CuZnW2O8 (P1) by r2SCAN+U → volumetric mass density 7.83 g/cm³, energy relative to competing phases 10 meV/atom
LaTh₂Si₆ (I4₁/amd) by r²SCAN → volumetric mass density 6.81 g/cm³, energy relative to competing phases 19 meV/atom, cohesion energy 5.50 eV atom⁻¹, DOS at EF 0.52 per eV per atom